{"compound": "La₃ONS₂", "space_group": "C2/m, monoclinic", "system": "carbon replacing oxygen (C_O)", "method": "r2SCAN with HSE06 band edges", "transition level (2−/+) above Ev [eV]": 2.31, "transition level (2−/+) below Ec [eV]": 0.62}
{"compound": "ZrRhNaO₄", "space_group": "Imma, orthorhombic", "system": "rhodium-on-sodium antisite (Rh_Na)", "method": "HSE06 hybrid DFT", "double acceptor level (2−/−) above Ev [eV]": 2.40, "double acceptor level (2−/−) below Ec [eV]": 0.68}
{"compound": "tetragonal yttrium oxyfluoride", "system": "vanadium replacing yttrium", "method": "r2SCAN with HSE06 band edges", "double donor level (+/2+) above Ev [eV]": 1.36, "double donor level (+/2+) below Ec [eV]": 5.27, "donor level (0/+) above Ev [eV]": 2.91, "donor level (0/+) below Ec [eV]": 3.73, "acceptor level (−/0) above Ev [eV]": 4.19, "acceptor level (−/0) below Ec [eV]": 2.45}
{"compound": "Zn₂OS", "space_group": "I4̄2d, tetragonal", "system": "interstitial hydrogen (Hᵢ)", "method": "r2SCAN with HSE06 band edges", "donor level (0/+) above Ev [eV]": 2.53, "donor level (0/+) below Ec [eV]": 0.03}
{"compound": "GeIrSe", "space_group": "P21", "system": "Se vacancy, site 2a at 0.15 0.75 0.62", "method": "DD-RSH-CAM", "acceptor level (−/0) above Ev [eV]": 0.68, "acceptor level (−/0) below Ec [eV]": 0.46}
{"compound": "1T-platinum disulfide", "system": "chlorine replacing sulfur (Cl_S)", "method": "DD-RSH-CAM", "remark": "further charges may be stable", "donor level (0/+) above Ev [eV]": 0.49, "donor level (0/+) below Ec [eV]": 0.58}
{"compound": "lutetium pyrogermanate", "space_group": "P1̄, triclinic", "system": "antimony replacing germanium (Sb_Ge), Wyckoff site 2i, x = 0.23, y = 0.94, z = 0.35", "method": "DD-RSH-CAM", "transition level (−/+) above Ev [eV]": 5.29, "transition level (−/+) below Ec [eV]": 1.62}
{"compound": "Ga₂Ag₂SeS₃", "space_group": "C2, monoclinic", "system": "vanadium replacing gallium", "method": "DD-RSH-CAM", "acceptor level (−/0) above Ev [eV]": 2.27, "acceptor level (−/0) below Ec [eV]": 0.27}
{"compound": "AgTlTe", "space_group": "Pnma, orthorhombic", "system": "iron replacing silver (Fe_Ag)", "method": "HSE06 hybrid DFT", "donor level (0/+) above Ev [eV]": 1.02, "donor level (0/+) below Ec [eV]": 0.06}
{"compound": "TaCsB₂O₆", "space_group": "Pmn2₁, orthorhombic", "system": "interstitial boron (Bᵢ)", "method": "r2SCAN with HSE06 band edges", "remark": "further charges may be stable", "triple donor level (2+/3+) above Ev [eV]": 3.51, "triple donor level (2+/3+) below Ec [eV]": 1.43, "double donor level (+/2+) above Ev [eV]": 3.70, "double donor level (+/2+) below Ec [eV]": 1.24}
{"compound": "rhombohedral perovskite lanthanum aluminate", "system": "magnesium replacing aluminum paired with a vacancy on the aluminum sublattice (Mg_Al–V_Al)", "method": "r2SCAN meta-GGA", "remark": "a level of Mg_Al–v_Al may be missing", "transition level (4−/2−) above Ev [eV]": 0.67}
{"compound": "ordered Mg₀.₂₅Cd₀.₇₅Te", "space_group": "I4̄2m, tetragonal", "system": "gadolinium replacing cadmium (Gd_Cd), 4d position, fractional coordinates 0, 0.5, 0.25", "method": "r2SCAN+rVV10 with HSE06 band edges", "remark": "4f levels left out", "donor level (0/+) above Ev [eV]": 1.99, "donor level (0/+) below Ec [eV]": 0.02}